First-principles data

transition-state theory on optB88-vdW//r2SCAN+rVV10 gives (cyclopentadienyl)tris(dimethylamido)hafnium adsorbed on a full inhibitor layer of butanethiol (bound by BuSH → C4H9S* + ½ H2; 6.1 per nm²) on bare Cu(111) (1.48 nm² cell, gas at 10 Pa) (remark: not checked against measurements; with estimated vibrations) a common logarithm of the fraction of sites occupied by the intact molecule at equilibrium at 250 °C, disregarding reactions of -9.2.